| crystal | symmetry | case | theory | remark | smallest-magnitude principal value of the ¹³⁹La hyperfine tensor [MHz] | intermediate-magnitude principal value of the ¹³⁹La hyperfine tensor [MHz] | largest-magnitude principal value of the ¹³⁹La hyperfine tensor [MHz] |
|---|---|---|---|---|---|---|---|
| hexagonal La2O3 | P-3m1 | interstitial H next to interstitial O, charge 0, spin 1/2, about Cs symmetry, nucleus: La with 7 O at 2.29 to 2.96 Å and 1 H at 2.81 Å, 4.1 Å from the atom with the most spin | HSE06 | this charge is never the stable one; the isotropic part lacks core polarization | 43.1 | 43.2 | 114 |